DFT results

[rev-vdW-DF2] step RuF₅* + H* → RuF₄* + HF* on Ru(0001) with a preadsorbed H coverage of 11.8 nm⁻², slab area 1.02 × 10⁻¹⁴ cm² per cell (remark: this method missed its lab check on clean surfaces' barriers; only an estimate, as no saddle converged; the clean surface's value is doubtful): energy of the transition state less that on the clean surface, both relative to the gas = 1.52 eV
[r2SCAN+rVV10//rev-vdW-DF2] the reaction MoO2Br2* + Al* → MoO2Br* + AlBr* on Mo(321) precovered with 5.4 Al per nm², 1.11 nm² cell (remark: the same calculation in rev-vdW-DF2 missed its lab check on clean surfaces' barriers): energy of the transition state less that on the clean surface, both relative to the gas = 1.75 eV